At the HISS level, a Si dangling bond (backed by three Si, a centre of the Pb family) near the interface of SiO2 on Si(110) (model 2) (2.2 Å into the Si from interface 2, Fermi level at the VBM of Si, against H2 molecules) (remark: one site in one model; not checked against measurements) shows a defect formation energy from the H-passivated site, charge state +1 of 0.91 eV, a defect formation energy from the H-passivated site, charge state 0 of 1.23 eV and a defect formation energy from the H-passivated site, charge state -1 of 2.40 eV.
According to r²SCAN on PBEsol geometries, anti-site disordering in MoSi2 (space group #139) (chemical long-range order 0.50 on a scale from 0 for random to 1 for ordered) (remark: run without spin, though such a defect may be magnetic; the lattice partly rebuilt itself on relaxing; a cell changed shape, which a film might not allow) has an electronic density of states at the Fermi energy, N(E_F) of 0.34 states/(eV atom) and a ΔE per atom with respect to the ideal crystal of 0.456 eV/atom.
According to optB88-vdW//rev-vdW-DF2, the reaction RuCl4* + AlCl3* → AlCl4* + RuCl3* on Al-terminated RuAl(100) (remark: this method puts whole depositions too far uphill; a bond is so stretched that an adsorbate may be little more than its pieces) has an energy of reaction with all species adsorbed separately of -0.29 eV.
According to rev-vdW-DF2, an adlayer of atomic Mo on Mo/N-terminated β-Mo2N(001) (surface cell area 1.08 nm²) (remark: not checked against measurements; lies above a mixture of thinner and denser layers in rev-vdW-DF2) has an adlayer formation energy per adsorbate at 3.7/nm², with bulk Mo as the reference state of 1.30 eV, an adlayer formation energy per adsorbate at 5.6/nm², with bulk Mo as the reference state of 1.12 eV, an adlayer formation energy per adsorbate at 13.0/nm², with bulk Mo as the reference state of 0.80 eV and an adlayer formation energy per adsorbate at 16.7/nm², with bulk Mo as the reference state of 0.57 eV.
According to HSE06 on r²SCAN+rVV10 geometries, 2H-MoSe2 (space group P63/mmc) with As replacing 2.08% of the Se atoms (6.7×10²⁰ cm⁻³) (bulk layered material, ordered neutral dopants, lattice constants fixed at pristine r2SCAN+rVV10 values, SOC neglected) (remark: this method missed its lab check) has a Drude optical mass parallel to c for the rigid valence bands of the undoped host with the same number of holes of 1.23 m_0 and a m_opt,⊥c of the pristine host under rigid-band hole doping to the same carrier concentration of 0.806 m_0.
At the r²SCAN+rVV10 level, the reaction O-H* + MoOCl4 → O-MoOCl3* + HCl at a full inhibitor layer of butylphosphonic acid (bound by BuPO3H2 + OH* → PC4H10O3* + H2O; 3.4 per nm²), less one molecule per cell, on amorphous SiO2 with 4.1 OH per 100 Å² of surface (1.45 nm² supercell) (remark: one patch of a glass that a learned potential made; the slab has a lower form) shows a reacting H-Cl distance at the transition state of 1.44 Å, a reacting Mo-O distance at the transition state of 2.09 Å, a reacting O-H distance at the transition state of 1.36 Å and a reacting Mo-Cl distance at the transition state of 2.79 Å.
At the r²SCAN + transition-state theory with a kT/h prefactor level, a Ge dangling bond bonded to two Si atoms and one Ge atom near the interface between SiO2 and fully relaxed Si0.5Ge0.5(001) (0.9 Å into the Si0.5Ge0.5 from interface 1, total charge 0, reaction: Ge• + H2 → Ge-H + H) (remark: one path at one site in one model; the released atom ends up bonded, not free; the same calculation in HSE06 missed its lab check) shows a lg(k_f/s⁻¹), ZPE-corrected, at 125 °C of -2.9, a lg(k_f/s⁻¹), ZPE-corrected, at 400 °C of 3.8, a common logarithm of the zero-point-corrected back-reaction rate in s⁻¹ at 125 °C of 0.1 and a common logarithm of the zero-point-corrected back-reaction rate in s⁻¹ at 400 °C of 5.6.
At the scalar-relativistic r²SCAN level, a free pair of neutral lutetium and osmium atoms (energetically most favorable electronic state identified) shows an energy of the HOMO with the atoms 1 Å apart of -2.70 eV, an energy of the HOMO with the atoms 1.1 Å apart of -2.76 eV, an energy of the HOMO with the atoms 1.2 Å apart of -2.84 eV, an energy of the HOMO with the atoms 1.3 Å apart of -2.99 eV, an energy of the HOMO with the atoms 1.4 Å apart of -3.23 eV and an energy of the HOMO with the atoms 1.5 Å apart of -3.54 eV.
At the DFT-r2SCAN level, nickel atom in place of aluminum at the Σ5 [001](210) symmetric tilt grain boundary in L12 Al3Sc (ground-state solute position, one solute per 1.12 nm² of boundary) shows a shortest Ni-Al distance from the solute of 2.41 Å, a shortest Ni-Sc distance from the solute of 3.06 Å and a Voronoi polyhedral volume of the Ni solute atom of 16.3 Å^3.
According to DFT-HSE06, Al-substituted polar orthorhombic ZrO2 with Al on 6.25% of cation sites, having compensating vacancies on 1.56% and uncompensated vacancies on 3.12% of its O sites (zero stress, one Zr30Al2O61 special quasirandom structure (SQS)) (remark: not checked against measurements) has a lattice constant a of 5.241 Å, a b-axis lattice constant of 5.031 Å and a unit-cell edge c of 5.046 Å.
According to rev-vdW-DF2, CH3O* ⟶ CH3* + O* at the Si-terminated (011) facet of PtSi (lattice constants b < a < c) (remark: not checked against measurements; the surface itself rearranges) has an energy of reaction with all species adsorbed separately of -0.51 eV.
According to ωB97M-V//ωB97X-D3(BJ), gaseous RhF6 (name: rhodium hexafluoride) (remark: the doublet is spin-contaminated, so the true gap may differ much) has an electronic energy of the S = 1/2 state relative to the S = 3/2 state of 0.48 eV.
At the harmonic transition-state theory on rev-vdW-DF2 level, the reaction Ti(C2H5)CpCl2* → Ti(C2H4)CpCl2* + H* on Al-terminated Al3Ti(110) (remark: this method missed its lab check on barriers; a bond is so stretched that an adsorbate may be little more than its pieces; the barrier may be too low, as DFT didn't follow the whole path; the barrier may be far too high, as the path may not begin at the reactant's lowest pose) shows a log10(k_f/s⁻¹) at 200 °C of 3.8, a log10(k_f/s⁻¹) at 300 °C of 5.3 and a log10(k_f/s⁻¹) at 400 °C of 6.4.
At the HSE06 on r²SCAN geometries level, a Zn atom (neighbours O at 2.03, 2.04, 2.04 and 2.27 Å; nearest metal Zn at 2.89 Å; 2.03 Å from the defect) at an O vacancy (charge +1; the missing O was bonded to 1 Ga and 3 Zn; nearest metals Zn at 1.7 Å, Zn at 2.0 Å, Zn at 2.6 Å, Ga at 2.7 Å and Ga at 3.4 Å) in a-In–Ga–Zn–O with cation ratio In:Ga:Zn = 1:3:6 (remark: not checked against measurements; a learned potential made the glass; the isotropic part lacks core polarization; this form is never the stable one in HSE06) shows an isotropic ⁶⁷Zn hyperfine coupling constant of 131 MHz, a zinc-67 principal hyperfine parameter A of smallest magnitude of 125 MHz, a zinc-67 principal hyperfine parameter A of intermediate magnitude of 127 MHz and a zinc-67 principal hyperfine parameter A of largest magnitude of 142 MHz.
According to r²SCAN + transition-state theory with a kT/h prefactor, a near-interface Si dangling bond with three N back-bonds at Si3N4 on both polar faces of Al0.25Ga0.75N (1.0 Å into the amorphous Si3N4 from interface 2, the N face, (000-1), of Al0.25Ga0.75N against Si3N4, total charge 0, reaction: Si• + H2O → Si-OH + H) (remark: one path at one site in one model; the released atom ends up bonded, not free; not checked against measurements) has a lg(k_f/s⁻¹), ZPE-corrected, at 125 °C of 1.1, a lg(k_f/s⁻¹), ZPE-corrected, at 400 °C of 6.2, a common logarithm of the zero-point-corrected back-reaction rate in s⁻¹ at 125 °C of 4.1 and a common logarithm of the zero-point-corrected back-reaction rate in s⁻¹ at 400 °C of 7.9.
According to r²SCAN with spin–orbit coupling, LiBaGe2 (space group #62) (at the r2SCAN equilibrium geometry, lattice constants ordered b < a < c) has a ρ₀λ product along a (constant mean free path approximation) of 24.1 ×10⁻¹⁶ Ω m², a (ρ₀λ)_b, constant mean free path of 30.5 ×10⁻¹⁶ Ω m², a ρ₀λ product along c (constant mean free path approximation) of 356 ×10⁻¹⁶ Ω m² and a resistivity × mean free path (constant MFP, based on direction-averaged conductivity) of 38.9 ×10⁻¹⁶ Ω m².
At the r²SCAN on r²SCAN+rVV10 geometries level, the reaction Si-C + H2S → Si-SH + H-C of one molecule with one Si-C bond in amorphous hydrogenated silicon carbonitride (a-SiCN:H) containing 39 at.% hydrogen (Si36N22C28H54 model) (at the bond with the most stable TS found) (remark: barely checked against measurements; the glass is a bond-switching model; probably about 0.2 eV too low, to judge by coupled cluster on molecules; a higher saddle may lie on the way) shows a barrier height from the molecule's lowest-energy configuration adjacent to the bond of 1.12 eV.
According to RPBE, TiSi2 (Strukturbericht C54), (011) twin boundary, Sn on Ti site (1.13 nm² of boundary area per solute atom, cell axes in order of increasing length a, b, c) (remark: not checked against measurements) has a ΔE_seg for the lowest-energy segregation site, bulk TiSi2 substitutional reference (negative = attractive) of -0.90 eV.
According to rev-vdW-DF2//r²SCAN+rVV10, the reaction HBpin → C6H12BO2* + H* (by C-H scission; HBpin = pinacolborane) on bare Ru(0001) surface (1.01 nm² supercell) (remark: r2SCAN+rVV10 missed its lab check on barriers; other bonds change too) has an energy of the transition state with respect to the separated reactants of -0.97 eV and a largest on-path barrier, referenced to a local minimum along the path of 0.57 eV.
According to ωB97X-D3(BJ), the post-reaction complex of the ligand exchange RhCl(CO)2 + AlI3 → RhI(CO)2 + AlClI2 in the gas phase (singlet state) has a length of the Rh–Cl bond that is cleaved in the reaction of 3.74 Å, a MBO(Rh–Cl) for the bond broken during the reaction of 0.03, a length of the Al–I bond that is cleaved in the reaction of 2.57 Å, a MBO(Al–I) for the bond broken during the reaction of 0.75, a Rh–I distance (bond formed in the reaction) of 2.66 Å and a Rh-I Mayer bond order (bond formed by the reaction) of 0.58.
According to DFT-HSE06, the point defect Hf(Zn) in wurtzite ZnO (space group #186) (ground-state structure at each charge state q) (remark: not checked against measurements) has a ΔE_form at ε_vol = -1.5% (hydrostatic), q = +2, E_F at VBM of 164 meV, a ΔE_form at ε_vol = +1.5% (hydrostatic), q = +2, E_F at VBM of -163 meV, an E_form(ε_biax = -2%) − E_form(ε_biax = 0), (001) plane, q = +2, E_F = E_V of 351 meV, a formation energy change ΔE_form at the VBM for defect charge +2 (uniaxial stress ∥ [100], -1% strain) of 86 meV and a formation energy change ΔE_form at the VBM for defect charge +2 (uniaxial stress ∥ [100], +1% strain) of -23 meV.
According to DFT-PBEsol, monoclinic (P21/c) Hf0.5Zr0.5O2 with S on 6.25% of the anion sites (zero stress, one Hf16Zr16O60S4 special quasirandom structure (SQS)) (remark: not checked against measurements) has a tr(ε_∞)/3 of 5.69.
At the B2GP-PLYP-D3(BJ)//ωB97X-D3(BJ) level, the appearance of Br⁺ from gaseous InBrI under electron impact (co-products: InI + 2 e⁻) (remark: not checked against measurements) shows a thermochemical onset at 0 K of 13.16 eV.
According to r²SCAN on r²SCAN+rVV10 geometries, a surface N atom (bonded to 5 Ti, and to Si of the adsorbate; 0.2 Å above the adsorbate-free surface's top heavy atom) beside reacted SiMe3Cl (split into C3H9Si (on N and Ti) and Cl (on Ti)) on bare TiN(100) (coverage 0.86 per nm²) (remark: other products may be lower) has a N Bader charge (ground state) of -2.09 e and a Bader charge on core-ionised N, counting the hole's positive charge of -1.67 e.